Calculated properties

DFT (PBEsol) predicts that the PbBrI(010) surface in Pnma, No. 62 (11.2 Å film) has a surface formation energy of 0.22 J m-2.
optB88-vdW predicts that substitutional Sc on the Cu site (Sc_Cu) (site 2 of 2) in kesterite Cu2ZnGeTe4 (1 in 8) has a calculated E_gap (HOMO-LUMO) of 0.000 eV.